YScO2Te (space group P2_1/m) by r2SCAN shifted to the HSE06 gap => computed onset above band gap 1.07 eV, onset of direct absorption at 10 per μm 3.70 eV, direct absorption at 589 nm 0.00 per μm, efficiency of an ideal solar cell 0.5 μm thick by direct absorption 2.2 %
CdTeO4 (space group P2/c) by r2SCAN shifted to the HSE06 gap => computed onset above band gap 0.70 eV, onset of direct absorption at 10 per μm 4.05 eV, direct absorption at 589 nm 0.00 per μm, efficiency of an ideal solar cell 0.5 μm thick by direct absorption 3.9 %
Na2PdRh2Se6 (space group C2/m) by r2SCAN shifted to the HSE06 gap => computed onset above band gap 0.26 eV, onset of direct absorption at 10 per μm 1.44 eV, direct absorption at 589 nm 43 per μm, efficiency of an ideal solar cell 0.5 μm thick by direct absorption 25.1 %
Cu4TiS4 (space group I-42m) by r2SCAN shifted to the HSE06 gap => computed onset above band gap 0.36 eV, onset of direct absorption at 10 per μm 2.78 eV, direct absorption at 589 nm 0.00 per μm, efficiency of an ideal solar cell 0.5 μm thick by direct absorption 6.8 %
PtSi64 (space group R-3m) by r2SCAN shifted to the HSE06 gap => computed onset above band gap 0.62 eV, onset of direct absorption at 10 per μm 2.74 eV, direct absorption at 589 nm 2.4 per μm, efficiency of an ideal solar cell 0.5 μm thick by direct absorption 16.2 %
Cs2RbTiCl6 (space group C2/m) by r2SCAN+U+rVV10 shifted to the HSE06 gap => computed onset above band gap 2.07 eV, onset of direct absorption at 10 per μm 5.03 eV, direct absorption at 589 nm 0.00 per μm, efficiency of an ideal solar cell 0.5 μm thick by direct absorption 0.8 %
CsRuSe2 (space group C2/c) by r2SCAN+rVV10 shifted to the HSE06 gap => computed onset above band gap 0.29 eV, onset of direct absorption at 10 per μm 1.40 eV, efficiency of an ideal solar cell 0.5 μm thick by direct absorption 23.1 %
Cs3Li2PuCl9 (space group P-3m1) by r2SCAN+rVV10 shifted to the HSE06 gap => computed onset above band gap 0.47 eV, onset of direct absorption at 10 per μm 4.72 eV, direct absorption at 589 nm 0.18 per μm, efficiency of an ideal solar cell 0.5 μm thick by direct absorption 11.8 %